r2SCAN+rVV10 predicts that ScHSSe (Cmc2_1, orthorhombic) (ε_biax = +3% in the (010) plane, all other strains zero) has a mean electron mass of 1.25 m_e.
PBEsol+D3 predicts that ZnSiO3 (R32, rhombohedral) ((0001) biaxial strain, ε = -1.5%) has a mean electron mass of 0.33 m_e.
HSE06 gives Ga3Al3Sb2PAs3 (Cm) (+3% uniaxial strain along [100]) a mean electron mass of 0.25 m_e.
r²SCAN gives Mg2InSbN4 (Pmn21) a mean electron mass of 0.17 m_e.
PBEsol gives α-quartz GeO2 (P3_121, trigonal) (+1.5% strain along [1-100], no Poisson relaxation) a mean electron mass of 0.41 m_e.
r²SCAN gives C14H18Br2At2N2 (P-1, triclinic) (+1.5% strain along [100], no Poisson relaxation) (remark: doubtful) a mean electron mass of 4.16 m_e.
LDA predicts that Cd3Zn2STe4 (Cm) has a mean electron mass of 0.06 m_e.
PBEsol gives HgAu2SiS3Se (Cm, monoclinic) (remark: doubtful: the gap is so narrow that the bands may be inverted) a mean electron mass of 0.29 m_e.
r²SCAN gives Pb6S2SeTe3 (Pmmm, orthorhombic) (remark: doubtful) a mean electron mass of 0.17 m_e.
rVV10 gives CH3N3O2Se (P-1, triclinic) (ε_biax = +1.6% in the (010) plane, all other strains zero) a mean electron mass of 2.59 m_e.
TPSS gives calcite-type AlBO3 (R-3c, rhombohedral) a mean electron mass of 0.96 m_e.
SG4 gives Zn4SSe3 (Amm2, orthorhombic) a mean electron mass of 0.11 m_e.
Experimentally, TiBaO3 (P4mm) has an electron mass of 6.5 m_e (n-type). r²SCAN gives cubic TiBaO3 ((001) biaxial strain, ε = -0.8%) a mean electron mass of 0.63 m_e.
SOGGA predicts that SnZnNa2Se4 (Fmm2, orthorhombic) has a mean electron mass of 0.24 m_e.
LDA predicts that Li2Sr2STeF2 (P4mm, tetragonal) has a mean electron mass of 0.43 m_e.
HSE12 predicts that ScO2 (C2/m, monoclinic) ((001) biaxial strain, ε = +1.2%) (remark: doubtful: the k-points may have missed a band edge, or a crossing of bands) has a mean electron mass of 1.36 m_e.